formula & space group & theory & result \\
\hline
anti-PbCl2-type Cs$_2$Se & - & r²SCAN+rVV10, averaged at 300 K & ⟨m$_h$*⟩ 2.34 m₀ \\
GeBr$_2$ & Pbcn, #60 & r²SCAN, averaged at 300 K & ⟨m$_h$*⟩ 0.54 m₀ \\
Nb$_2$O$_3$Br$_4$ & C2, #5 & r²SCAN+rVV10, averaged at 300 K & ⟨m$_h$*⟩ 1.95 m₀ \\
Li$_8$As$_2$Te & Immm, #71 & r²SCAN, averaged at 300 K & ⟨m$_h$*⟩ 0.59 m₀ \\
GaAsBr & P-3m1, #164 & r²SCAN+rVV10, averaged at 300 K & ⟨m$_h$*⟩ 0.63 m₀ \\
TiCrAgS$_4$ & P2/m, #10 & r²SCAN+rVV10, averaged at 300 K & ⟨m$_h$*⟩ 0.31 m₀ \\
Al$_3$Cu$_3$Ge$_8$Se$_{14}$ & C2, #5 & r²SCAN, averaged at 300 K & ⟨m$_h$*⟩ 1.20 m₀ \\
Ac$_2$O$_2$Te & I4/mmm, #139 & r²SCAN+rVV10, averaged at 300 K & ⟨m$_h$*⟩ 0.61 m₀ \\
HfFeTe & F-43m, #216 & r²SCAN+rVV10, averaged at 300 K & ⟨m$_h$*⟩ 1.10 m₀ \\
ZrCu$_4$Te$_4$ & P-43m, #215 & r²SCAN+rVV10, averaged at 300 K & ⟨m$_h$*⟩ 1.21 m₀ \\
CaMgGe2O6 & C2/c & r²SCAN, averaged at 300 K & ⟨m$_h$*⟩ 3.40 m₀ \\
SbSBr & Pnma & a calculation of effective masses (r²SCAN on HSE06+D3's structure, without spin-orbit coupling) & ⟨m$_h$*⟩ 0.83 m₀; DOS effective mass of electrons m$_{de}$ 1.46 m₀; electron effective mass along the lightest direction (r2SCAN) 0.26 m₀; largest principal value of the conduction-band effective mass tensor 1.74 m₀; splitting between the lowest and next conduction bands at the conduction band minimum 0.29 eV; hole density-of-states effective mass 1.24 m₀ \\
SnRbSb & P6$_3$mc, #186 & r²SCAN, averaged at 300 K & ⟨m$_h$*⟩ 0.33 m₀ \\
Sr$_3$Li$_4$Si$_2$N$_6$ & C2/m, #12 & r²SCAN, averaged at 300 K & ⟨m$_h$*⟩ 0.92 m₀ \\
LiSbS2 & Fdd2 & r²SCAN, averaged at 300 K & ⟨m$_h$*⟩ 0.18 m₀ \\
cristobalite-type BAsO$_4$ & - & a calculation of effective masses (r²SCAN on HSE06's structure, without spin-orbit coupling) & ⟨m$_h$*⟩ 3.16 m₀; DOS effective mass of electrons m$_{de}$ 0.66 m₀; lightest principal electron mass 0.62 m₀; largest principal value of the conduction-band effective mass tensor 0.70 m₀; splitting between the lowest and next conduction bands at the conduction band minimum 3.06 eV; hole density-of-states effective mass 9.31 m₀ \\